Simulation summary

orthorhombic Pd3Ti2V4 (Fmm2, #42), +3% shear deformation between [010] and [001] | r2SCAN | density of states within about 0.2 eV of the Fermi level: 1.268 states/eV per atom | energy relative to the unstrained cell: 3.304 meV/atom | shear stress: 2.394 GPa
FeMn3Ni3 (R3m), +0.8% uniaxial strain along [0001] | PBEsol | density of states within about 0.2 eV of the Fermi level: 1.526 states/eV per atom | energy relative to the unstrained cell: 0.973 meV/atom | uniaxial stress, positive in tension: 3.639 GPa
Ba2Ag4In3Ga (P-4m2), +1% uniaxial strain along [110] | r2SCAN | density of states within about 0.2 eV of the Fermi level: 0.644 states/eV per atom | energy relative to the unstrained cell: 0.144 meV/atom | uniaxial stress, positive in tension: 0.225 GPa
orthorhombic BiLa2Te2Y (Imm2, #44), uniaxially strained by -2.4% along [001] | r2SCAN | density of states within about 0.2 eV of the Fermi level: 0.542 states/eV per atom | energy relative to the unstrained cell: 3.372 meV/atom | uniaxial stress, positive in tension: -1.324 GPa
orthorhombic SbSc5 (Cmmm, #65) | r2SCAN | density of states within about 0.2 eV of the Fermi level: 1.521 states/eV per atom
tetragonal Al5CuTi4 (P4/mmm, #123), +1.5% shear deformation between [001] and [110] | r2SCAN | density of states within about 0.2 eV of the Fermi level: 0.653 states/eV per atom | energy relative to the unstrained cell: 1.342 meV/atom | shear stress: 1.857 GPa
Cu8AgAu (P2/m), on the lattice of Pt8AgAu | PBEsol | density of states within about 0.2 eV of the Fermi level: 0.316 states/eV per atom
rhombohedral Ag2Cu5 (R-3m, #166) | PBEsol | density of states within about 0.2 eV of the Fermi level: 0.290 states/eV per atom | shear modulus (Hill average): 44.61 GPa | Young's modulus (Hill average): 121.5 GPa | energy relative to the I4/mmm structure: 42.11 meV/atom | Poisson's ratio (Hill average): 0.362 | longitudinal speed of sound in a polycrystal: 4.614 km/s
orthorhombic CV3 (Cmcm, #63) | r2SCAN | density of states within about 0.2 eV of the Fermi level: 0.487 states/eV per atom
tetragonal La2Mg (I4/mmm, #139), 1.5 GPa | BEEF-vdW | density of states within about 0.2 eV of the Fermi level: 1.299 states/eV per atom | mean Fermi velocity: 3.117 10⁵ m/s
KPrS2 (R-3m) | OFR2 | density of states within about 0.2 eV of the Fermi level: 1.049 states/eV per atom | mean Fermi velocity: 0.755 10⁵ m/s | spin polarisation near the Fermi level: 100 % | largest spin moment on one atom: 1.847 μB
monoclinic Co6FeHf2 (C2/m, #12), (010) biaxial strain, ε = +2% | PBEsol | density of states within about 0.2 eV of the Fermi level: 1.373 states/eV per atom | spin polarisation near the Fermi level: -52.37 % | largest spin moment on one atom: 1.957 μB | mean in-plane stress, positive in tension: 6.038 GPa
trigonal Ni7Pd2 (P-31m, #162) | LDA | density of states within about 0.2 eV of the Fermi level: 1.729 states/eV per atom | spin polarisation near the Fermi level: -79.06 % | largest spin moment on one atom: 0.675 μB
tetragonal NpSbTe (P4/nmm, #129) | PBEsol+SOC | density of states within about 0.2 eV of the Fermi level: 2.095 states/eV per atom | largest spin moment on one atom: 3.340 μB | largest orbital moment on one atom, in size: 3.440 μB
orthorhombic CoRu2 (Cmcm, #63) | PBEsol | density of states within about 0.2 eV of the Fermi level: 1.245 states/eV per atom | shear modulus (Hill average): 181.7 GPa | Young's modulus (Hill average): 458.5 GPa | Poisson's ratio (Hill average): 0.262 | longitudinal speed of sound in a polycrystal: 6.921 km/s | transverse speed of sound in a polycrystal: 3.933 km/s
orthorhombic Cu5Fe (Cmmm, #65) | HSE12s | density of states within about 0.2 eV of the Fermi level: 0.239 states/eV per atom | spin polarisation near the Fermi level: -5.31 % | largest spin moment on one atom: 3.675 μB